Simulation summary

Formula & Space group & Case & Theory & Remark & Result & measured \\
\hline
tetragonal InZn$_2$AgTe$_4$ & I$\bar{4}$2m & - & r²SCAN+rVV10 & - & compression modulus 48 GPa & - \\
orthorhombic In$_2$CuY & Cmcm & - & r²SCAN+rVV10 & - & G 42 GPa; Young's modulus E 108 GPa & - \\
tetragonal Sn$_2$Cu$_2$Pr & P4/nmm & wavelength: 500, thickness: 10 & r²SCAN, for the best-conducting or the mean polarisation & above a zero of ε1 at 1.56 eV that is too damped to count & lowest plasmon energy for the most conductive or the average polarisation 13.30 eV & - \\
orthorhombic SnCu$_2$Te$_2$S & Imm2 & - & DFT (r2SCAN) & - & magnetization M 0.00 μB/atom & - \\
orthorhombic Hg$_2$PmTe & Cmcm & - & r²SCAN+rVV10 & - & volumetric mass density 10.35 g/cm³; energy relative to competing phases -18 meV atom⁻¹; density of states at the Fermi energy 0.49 per eV per atom & - \\
tetragonal Bi$_4$In$_4$K$_3$ & I4/mmm & - & r²SCAN+rVV10 & - & volumetric mass density 5.82 g/cm³; energy relative to competing phases 39 meV atom⁻¹; cohesive energy (E$_{coh}$) 2.45 eV per atom; density of states at the Fermi energy 0.26 per eV per atom & - \\
orthorhombic GeSe$_2$ (germanium diselenide) & Fdd2 & - & DFT (r2SCAN) & - & maximum directional lattice thermal conductivity at 300 K from the Boltzmann transport equation with r2SCAN 0.56 W/(m·K) & - \\
monoclinic Ni$_5$Ca$_2$B$_4$ & C2/m & spin-restricted & DFT (r2SCAN) & - & ΔH$_f$ -0.36 eV per atom & - \\
(001) tetragonal HfBa$_2$S$_4$ surface & I4/mmm & - & r²SCAN+rVV10 & - & ionization energy 4.71 eV & - \\
CuNbO3 & C2/m & - & hybrid DFT (HSE06) & - & calculated band gap E$_g$ 2.25 eV & band gap = 2.0 eV (approximate value) \\
orthorhombic GaMg$_2$SbN$_4$ & Pmn2$_1$ & - & Kwant, on bands from HSE06 with spin-orbit coupling & - & forward peak current density of the tunnel junction -4 log₁₀ of A/cm²; tunnelling resistance at zero bias 2.1 log₁₀ of Ω cm²; tunnelling current density under 0.3 V reverse bias -0.75 log₁₀ of A/cm² & - \\
rocksalt strontium telluride & Fm$\bar{3}$m & - & perturbation theory (r²SCAN) & - & optical dielectric constant (AMSET input) 5.4 & - \\